Computed values

According to r2SCAN, cadmium impurity at the (10-11)[1-210] symmetric tilt boundary in hexagonal close-packed titanium (optimal segregation site, A = 0.78 nm² per solute atom) has a smallest Cd-Ti spacing around the Cd solute of 2.82 Å, a Hirshfeld magnetic moment on the Cd solute atom of 0.00 Bohr magnetons and a Cd solute Voronoi volume of 18.0 Å^3.